r2SCAN, intrinsic part, bands filled at 300 K run on monoclinic Ag5Mg2Li5 in C2/m (remark: two meshes differ by 54) finished: σSH (r2SCAN, spin ∥ spin current) = 102 ħ/e S/cm
r2SCAN, intrinsic part, bands filled at 300 K run on Zr3GaC in Cmcm finished: σSH (r2SCAN, spin ∥ spin current) = 49 ħ/e S/cm, r2SCAN SHC = -63 ħ/e S/cm
r2SCAN, intrinsic part, bands filled at 300 K run on hexagonal Ga2NiHf6 in P-62m finished: σSH (r2SCAN, spin ∥ spin current) = 9 ħ/e S/cm, r2SCAN SHC = -135 ħ/e S/cm
r2SCAN, intrinsic part, bands filled at 300 K run on Y3Ge4 in Cmcm finished: σSH (r2SCAN, spin ∥ spin current) = 31 ħ/e S/cm, r2SCAN SHC = -42 ħ/e S/cm
r2SCAN, intrinsic part, bands filled at 300 K run on monoclinic SbTeSe3 in P21/m finished: σSH (r2SCAN, spin ∥ spin current) = 130 ħ/e S/cm, r2SCAN SHC = 1 ħ/e S/cm
r2SCAN, intrinsic part, bands filled at 300 K run on δ-MoN in P63mc finished: σSH (r2SCAN, spin ∥ spin current) = 123 ħ/e S/cm, r2SCAN SHC = 62 ħ/e S/cm
r2SCAN, intrinsic part, bands filled at 300 K run on rhombohedral Ni4Sb3Se5 in R3 finished: σSH (r2SCAN, spin ∥ spin current) = 254 ħ/e S/cm, r2SCAN SHC = 188 ħ/e S/cm
r2SCAN, intrinsic part, bands filled at 300 K run on rhombohedral NbZrC2 in R-3m finished: σSH (r2SCAN, spin ∥ spin current) = 30 ħ/e S/cm, r2SCAN SHC = -165 ħ/e S/cm
r2SCAN, intrinsic part, bands filled at 300 K run on hexagonal Ir3Th7 in P63mc finished: σSH (r2SCAN, spin ∥ spin current) = 120 ħ/e S/cm, r2SCAN SHC = 413 ħ/e S/cm
r2SCAN, intrinsic part, bands filled at 300 K run on orthorhombic Pt8Ca2Si in Amm2 finished: σSH (r2SCAN, spin ∥ spin current) = 157 ħ/e S/cm, r2SCAN SHC = 473 ħ/e S/cm
r2SCAN, intrinsic part, bands filled at 300 K run on orthorhombic Cu3Ca2 in Cmcm (remark: two meshes differ by 21) finished: σSH (r2SCAN, spin ∥ spin current) = 42 ħ/e S/cm
r2SCAN, intrinsic part, bands filled at 300 K run on 1T-SiTe2 finished: σSH (r2SCAN, spin ∥ spin current) = 64 ħ/e S/cm, r2SCAN SHC = 123 ħ/e S/cm
r2SCAN, intrinsic part, bands filled at 300 K run on D019 Ni3Zr in P63/mmc finished: σSH (r2SCAN, spin ∥ spin current) = 152 ħ/e S/cm, r2SCAN SHC = 290 ħ/e S/cm
r2SCAN, intrinsic part, bands filled at 300 K run on orthorhombic Bi2MgCa2 in Cmc21 finished: σSH (r2SCAN, spin ∥ spin current) = 2 ħ/e S/cm, r2SCAN SHC = 1 ħ/e S/cm
r2SCAN, intrinsic part, bands filled at 300 K run on orthorhombic AlZnTa in Cmcm finished: σSH (r2SCAN, spin ∥ spin current) = 33 ħ/e S/cm, r2SCAN SHC = -739 ħ/e S/cm
r2SCAN, intrinsic part, bands filled at 300 K run on cubic AlPtAc in P213 finished: σSH (r2SCAN, spin ∥ spin current) = 92 ħ/e S/cm, r2SCAN SHC = 337 ħ/e S/cm